Fe6GaAl [P4/mmm] (transition: Curie) was studied in PBE force theorem, mean field, where its T_C (MFA, magnetic force theorem) equals 1734 K.
Within PBE force theorem, mean field, LiCuNiF6 [R-3] (transition: Curie) is found to have a T_C (MFA, magnetic force theorem) of 500 K.
Within PBE force theorem, mean field, Bi6Mn6Li [P-62m] (transition: Curie) is found to have a T_C (MFA, magnetic force theorem) of 600 K.
Within PBE force theorem, mean field, MnPdAs [P4/nmm] (transition: Curie) is found to have a T_C (MFA, magnetic force theorem) of 424 K.
Ni8H [Fm-3m] (transition: Curie) was studied in PBE force theorem, mean field, where its T_C (MFA, magnetic force theorem) equals 336 K.
Fe3Mn3Si2P [P-62m] (transition: Curie) was studied in PBE force theorem, mean field, where its T_C (MFA, magnetic force theorem) equals 1361 K.
CaFeO3 [Pnma] (transition: Curie) was studied in PBE force theorem, mean field, where its T_C (MFA, magnetic force theorem) equals 698 K.
Within PBE force theorem, mean field, PdIrCo6 [Fm-3m] (transition: Curie) is found to have a T_C (MFA, magnetic force theorem) of 1271 K.